Simulation summary

trizinc diantimonide [C2/m]
functional: r2SCAN meta-GGA
atomic volume: 25.3 Å³ per atom

Ta3Ni4 [I4/mmm], -1.6% biaxial strain in the (110) plane
functional: r2SCAN meta-GGA
near-Fermi-level density of states (DOS, window half-width ≈ 0.2 eV): 0.462 states/eV per atom
E(ε) − E(0): 10.12 meV atom⁻¹
average in-plane stress (σ_xx + σ_yy)/2 (tensile > 0): -7.716 GPa